First-principles data

crystal	space group	method	heat of formation [eV atom⁻¹]
YRhGe	Pnma	r2SCAN meta-GGA	-1.06